First-principles data

Pb2SnSSe2 (P-3m1) by mBEEF → heat of formation -0.46 eV atom⁻¹
cubic antiperovskite Ba3SnO by LC-ωPBE → computed band gap Eg 3.49 eV